Computed values

amorphous InGaZnO4, In atom (bonded to 5 O at 2.04 to 2.17 Å), pristine, quenched model 1 by LAK on r2SCAN geometries (remark: such values missed their lab check, which had only other elements; a learned potential made the glass) → C_Q (e²qQ/h) of ¹¹⁵In -159 MHz